{"formula": "orthorhombic Li2SnO3", "sg": "Immm", "experimental value": "Li2SnO3 (β, C2/c): density 4.98 g/cm³ (single crystal, X-ray density, X-ray diffraction)", "xc": "r²SCAN", "D_calc [g/cc]": 5.20, "crystal binding energy relative to isolated atoms [eV atom⁻¹]": 4.54}
{"formula": "LaHgBi2", "sg": "P4/mmm", "xc": "r²SCAN+rVV10", "D_calc [g/cc]": 10.84, "signed distance to the hull of all other phases (positive above) [meV per atom]": 20, "crystal binding energy relative to isolated atoms [eV atom⁻¹]": 3.16, "Fermi-level density of states [per eV per atom]": 0.39}
{"formula": "orthorhombic Pd2AgHg", "sg": "Amm2", "xc": "r²SCAN", "D_calc [g/cc]": 12.91, "signed distance to the hull of all other phases (positive above) [meV per atom]": 37, "crystal binding energy relative to isolated atoms [eV atom⁻¹]": 3.03, "Fermi-level density of states [per eV per atom]": 0.32}
{"formula": "rhombohedral Hf3CN", "sg": "R3m", "xc": "r²SCAN", "D_calc [g/cc]": 12.98, "signed distance to the hull of all other phases (positive above) [meV per atom]": 18, "crystal binding energy relative to isolated atoms [eV atom⁻¹]": 7.56, "Fermi-level density of states [per eV per atom]": 0.60}
{"formula": "cubic TaO", "sg": "Pm-3m", "xc": "GGA-PBEsol", "D_calc [g/cc]": 13.33, "signed distance to the hull of all other phases (positive above) [meV per atom]": -11, "Fermi-level density of states [per eV per atom]": 0.31}
{"formula": "orthorhombic LuScMg4Rh4", "sg": "Amm2", "xc": "r²SCAN", "D_calc [g/cc]": 6.80, "signed distance to the hull of all other phases (positive above) [meV per atom]": 122, "crystal binding energy relative to isolated atoms [eV atom⁻¹]": 4.26, "Fermi-level density of states [per eV per atom]": 0.37}
{"formula": "rhombohedral Ge4Se3S", "sg": "R3m", "xc": "r²SCAN+rVV10", "D_calc [g/cc]": 5.18, "signed distance to the hull of all other phases (positive above) [meV per atom]": 68, "crystal binding energy relative to isolated atoms [eV atom⁻¹]": 3.62}
{"formula": "monoclinic K5Nb12O32", "sg": "P2/m", "xc": "r²SCAN", "D_calc [g/cc]": 4.09, "signed distance to the hull of all other phases (positive above) [meV per atom]": 16, "crystal binding energy relative to isolated atoms [eV atom⁻¹]": 6.34, "Fermi-level density of states [per eV per atom]": 0.10}
{"formula": "trigonal Hf9N10H2", "sg": "P-3m1", "xc": "r²SCAN", "D_calc [g/cc]": 12.39, "signed distance to the hull of all other phases (positive above) [meV per atom]": 41, "crystal binding energy relative to isolated atoms [eV atom⁻¹]": 6.93, "Fermi-level density of states [per eV per atom]": 0.12}
{"formula": "Lu15IrO24", "sg": "C2", "xc": "r²SCAN", "D_calc [g/cc]": 9.60, "signed distance to the hull of all other phases (positive above) [meV per atom]": 53, "crystal binding energy relative to isolated atoms [eV atom⁻¹]": 7.07}
{"formula": "tetragonal Na2ZnNiO4", "sg": "P4122", "xc": "r²SCAN", "D_calc [g/cc]": 4.89, "signed distance to the hull of all other phases (positive above) [meV per atom]": 20, "crystal binding energy relative to isolated atoms [eV atom⁻¹]": 3.90}
{"formula": "AlHfF7", "sg": "Pnma", "xc": "r²SCAN", "D_calc [g/cc]": 5.11, "signed distance to the hull of all other phases (positive above) [meV per atom]": 42, "crystal binding energy relative to isolated atoms [eV atom⁻¹]": 5.73}
{"formula": "tetragonal Be2SnGeP4", "sg": "I-4", "xc": "r²SCAN", "D_calc [g/cc]": 3.70, "signed distance to the hull of all other phases (positive above) [meV per atom]": 15, "crystal binding energy relative to isolated atoms [eV atom⁻¹]": 3.84}
{"formula": "rhombohedral CuTiS2", "sg": "R3m", "xc": "optB86b-vdW", "D_calc [g/cc]": 4.49, "signed distance to the hull of all other phases (positive above) [meV per atom]": 60, "Fermi-level density of states [per eV per atom]": 0.53}
{"formula": "hexagonal La3ZnAlS7", "sg": "P63", "xc": "r²SCAN+rVV10", "D_calc [g/cc]": 4.42, "signed distance to the hull of all other phases (positive above) [meV per atom]": 7, "crystal binding energy relative to isolated atoms [eV atom⁻¹]": 5.34}
{"formula": "K2HfGeO5", "sg": "Cmcm", "xc": "r²SCAN+rVV10", "D_calc [g/cc]": 5.27, "crystal binding energy relative to isolated atoms [eV atom⁻¹]": 5.63}